Simulation summary

When ordered Lu2Zr0.5Ti1.5O7 (space group No. 166) is calculated with DFT (r2SCAN) (remark: doubtful: the cell and its end members may not have kept one structure), the energy of mixing from Lu2Ti2O7 and Lu2Zr2O7 in the Fd-3m structure is 0.889 meV/atom.

When TiZrLu2O7 (space group No. 74) is calculated with MACE-MPA-0 (machine-learned potential) (remark: doubtful: the cell and its end members may not have kept one structure), the energy of mixing from Lu2Ti2O7 and Lu2Zr2O7 in the Fd-3m structure is -2.107 meV/atom.